First-principles data

a single Si adatom on bare TaC(100) | r²SCAN+rVV10 | adatom–C bond length (shortest) at the most stable site: 1.86 Å | Δz from the clean surface's topmost atom, at the most stable binding site: 1.70 Å | net Bader charge at the lowest-energy adsorption site: 0.28 e | Hirshfeld spin moment (absolute value) of the adsorbed atom at its global-minimum adsorption site: 0.00 Bohr magnetons